LiAlTe2 (I-42d) was studied in PBEsol, where its electron effective mass equals 0.38 m_0.

rosiaite-type lead metaantimonate was studied in r²SCAN, where its electron effective mass equals 0.41 m_0.

MgZn2Se3 (I-4m2) was studied in TPSS, where its electron effective mass equals 0.14 m_0.

Within SCAN, fluorite-type strontium fluoride (at p = 5 GPa) is found to have an electron effective mass of 0.52 m_0.

Within PBE+D3(BJ), InAlP2 (P-4m2) (+2.4% biaxial strain in the (100) plane, other dimensions held) is found to have an electron effective mass of 0.14 m_0.

Within PBEsol, 2H-aluminum nitride ((0001) plane strained biaxially by +1%) is found to have an electron effective mass of 0.29 m_0.

delafossite AgInO2 (R-3m) was studied in PBE+D3, where its electron effective mass equals 0.31 m_0.

LaScO3 (P-6m2) was studied in rev-vdW-DF2, where its electron effective mass equals 0.55 m_0.

Within GFN1-xTB (tight binding), CuAg3I4 (P-43m) is found to have an electron effective mass of 0.30 m_0.

Within mBJ, sphalerite zinc selenide (under biaxial strain of +2.25% in the (001) plane, other dimensions fixed) is found to have an electron effective mass of 0.19 m_0. Experimentally, unstrained ZnSe (zincblende, F-43m) has an electron mass of 0.14 m_e.

wurtzite SiGe (under biaxial strain of -2.4% in the (0001) plane, other dimensions fixed) was studied in GFN1-xTB (tight binding) (remark: doubtful), where its electron effective mass equals 0.35 m_0.

2H-tin disulfide (P-3m1, #164) ((0001) plane strained biaxially by +0.5%) was studied in LDA (VWN), where its electron effective mass equals 0.36 m_0.

Within LDA, SrAgTeF (P4/nmm) (on the lattice of BaAgTeF) is found to have an electron effective mass of 0.17 m_0.

Within TPSS, Ba₂BeN₂ (I4/mmm, #139) (remark: doubtful) is found to have an electron effective mass of 0.46 m_0.

ScInN2 (P4/nmm) was studied in PBEsol, where its electron effective mass equals 0.29 m_0.

Within PBEsol, potassium lanthanum sulfide (R-3m, #166) (at p = 3 GPa) is found to have an electron effective mass of 0.59 m_0.

cubic BAs (F-43m) was studied in GFN1-xTB (tight binding), where its electron effective mass equals 0.35 m_0.

Within r²SCAN, YSc₂AlN₄ (Cmmm, #65) (remark: doubtful) is found to have an electron effective mass of 0.30 m_0.

Within PBE, monoclinic ZrO2 (P21/c) (at 6 GPa) is found to have an electron effective mass of 1.36 m_0.

Within mBJ, MgSiS₃ (R-3, #148) is found to have an electron effective mass of 0.60 m_0.

w-boron nitride (P6₃mc, #186) was studied in RPBE+D3, where its electron effective mass equals 0.58 m_0.

Within revPBE, GaBNP (P3m1) (+1.5% biaxial strain in the (0001) plane) is found to have an electron effective mass of 0.24 m_0.

zinc-blende CdTe (F-43m) (-2.4% biaxial strain in the (001) plane) was studied in r²SCAN, where its electron effective mass equals 0.09 m_0. Measurements on unstrained CdTe (F-43m) find an electron mass of 0.096 m_e (298 K, density-of-states).

zinc-blende BP (F-43m) (-4.5% biaxial strain in the (111) plane, other dimensions held) was studied in WC, where its electron effective mass equals 0.35 m_0. When unstrained BP (zincblende, F-43m) is measured, the electron mass is 0.67 m_e (300 K).